amorphous SiO2 slab bearing 4.1 OH per square nanometer of surface, band of the Si-O stretch of OH bonded to Si (mixed with the bend of OH bonded to Si; the highest in wavenumber of 3 such; one mode per cell) at the reacting site after the step O-H* + HfCl4 → O-HfCl3* + HCl, 1.5 nm² surface cell by rev-vdW-DF2 (remark: such values missed their lab check in r2SCAN+rVV10; one small patch, and a learned potential made the glass; the product may have lower forms) → harm. freq. 1046 cm-1
hydroxylated monoclinic HfO2(-111) with terminal and bridging OH densities of 2.3 and 2.3 nm⁻² respectively, band of the antisymmetric Al-C stretch of CH2 bonded to Al and C (mixed with the bend of OH bonded to Al and Hf; one mode per cell) at the reacting site after the step O-H* + AlEt3 → O-AlEt2* + C2H6, 1.3 nm² surface cell by rev-vdW-DF2 (remark: such values missed their lab check in r2SCAN+rVV10; the product may have lower forms) → harm. freq. 627 cm-1
4H-carborundum [P63mc, no. 186], interstitial O atom next to Al on the Si site, 4H polytype, charge +1, Cs symmetry, local vibrational mode: the 3rd highest of 4, mainly a stretch of Si-O, in a phonon gap by PBEsol at r2SCAN's lattice (remark: its lab check passed, but had no case like this) → harm. freq. 674 cm-1
β-Si3N4(0001) with 6.0 NH2 and 6.0 NH per nm², gain peak (mostly the scissor of NH2 bonded to Si) in the infrared difference spectrum (after less before, reacting groups only, field normal to the surface, 20 cm-1 line width) of the step Ru(chd)(CO)3 → Ru(chd)(CO)2* + CO (chd = 1,3-cyclohexadiene), 1.5 nm² cell by r2SCAN+rVV10 (remark: such values missed their lab check in r2SCAN+rVV10; the product may have lower forms) → harm. freq. 1567 cm-1